We ran r²SCAN on r²SCAN+rVV10 geometries on a W atom (in Cl3W; bonded to 3 Cl, and to 4 W of the surface) of the adsorbed product of the step WCl4* → WCl3* + Cl* (earlier: WCl5 dissociates at its bond to Cl) on clean (110) surface of tungsten (coverage 0.88 per nm²) (remark: the product may have lower forms) and found that its W Bader charge (ground state) is 0.69 e, its QTAIM charge of W in the presence of the core hole, including the hole's charge is 0.28 e and its Bader electrons gained by the adsorbate upon core-hole creation (overestimates the charge transfer) is 1.30.